crystal  system  method  remark  result
Al on Si's site near the interface of SiO2 on the polar faces of Al0.25Ga0.75N  1.7 Å into the amorphous SiO2 from interface 1, the metal face, (0001), of Al0.25Ga0.75N against SiO2, at a site bonded to 4 O  TASK  one site in one model; the same calculation in HSE06 missed its lab check  (0/-1) charge transition level above the VBM of Al0.25Ga0.75N 0.32 eV
Al at the Si site near the Si3N4-on-Al0.25Ga0.75N polar-face interfaces  within amorphous Si3N4, 2.6 Å from interface 1 (Al0.25Ga0.75N (0001), metal face, against Si3N4), 4 N neighbours at the site  HISS  one site in one model; involves a charge at which the stack's own anions bond to each other; the defect moves or rebonds away from this site; not converged with the cell's size; the same calculation in HSE06 missed its lab check  (+2/+1) charge transition level above the VBM of Al0.25Ga0.75N 1.33 eV; (+1/-1) charge transition level above the VBM of Al0.25Ga0.75N 1.61 eV
H interstitial defect near the Al2O3–Al0.25Ga0.75N(0001) interface  a-Al2O3/Al0.25Ga0.75N(000-1) (N face) interface 2, 4.6 Å into the a-Al2O3, 1 O bonded at q = +1, 1 Al bonded at q = -1  HSE  one site in one model; a metastable level; this method missed its lab check  (0/-1) charge transition level above the VBM of Al0.25Ga0.75N 1.44 eV; CTL (0/-1) depth below the Al0.25Ga0.75N CBM 2.27 eV; ε(0/-1) − E_VBM, a-Al2O3 2.11 eV; depth of the (0/-1) defect level below the conduction band edge of amorphous Al2O3 3.33 eV